Computed values

An Y dopant on a Ta site in orthorhombic Ta₂O₅ in Cmmm (1/8 substitution) was studied in DFT (PBEsol) (remark: doubtful), where its substitution energy equals 3.12 eV.
Within PET-MAD-S 1.6 (machine-learned potential), a Mo dopant on a Ti site in tetragonal TiNi₂ZnAl₄ in I4/mmm (1/4 substitution) is found to have a substitution energy of 0.48 eV.